First-principles data

Neutral hydrogen in an interstitial position in ScK2CsP2O8 (No. 164) (28-atom supercell) was studied in DFT (LDA) (remark: doubtful), where its total spin magnetic moment of the cell equals 0.000 μ_B and its maximum local spin moment equals 0.000 μ_B.
Ga2AlIn2As4Sb (No. 8) was studied in DFT-r2SCAN, where its me* equals 0.04 m_e.
Within DFT-PBEsol, a (110) slab of CuSc2S (thickness t ≈ 10 Å (ordered-cell indices)) is found to have a calculated bandgap energy of 0.00 eV.
Pd2Ni3Fe3 (No. 65) was studied in DFT-PBEsol, where its energy relative to the composition-weighted average of Fe3Pd5 and Fe3Ni5 in their Cmmm forms equals 29.45 meV/atom.